First-principles data

We ran DFT (r2SCAN) on Pt6CuSb (space group Fm-3m) and found that its crystallographic density Dx is 18.16 g/cc, its average nearest-neighbor distance is 2.798 Å, its cell length a is 7.915 Å and its ⟨dNN⟩ (Cu site, 12-fold coordination) is 2.798 Å.
We ran DFT (r2SCAN) on hexagonal Zn4Pd2GaAl (space group P-6m2) and found that its E_form is -0.37 eV atom⁻¹.
We ran PET-OMat-S (machine-learned potential) on orthorhombic LaIrRh (space group Imma) and found that its volume per atom is 19.2 A^3/atom.
We ran hybrid DFT (HSE06) on monoclinic Mg3Zn2O5 (space group C2/m) (biaxial ε∥ = +0.75%, (010) plane) (remark: without LO-TO splitting) and found that its ω_max(Γ) is 570 1/cm.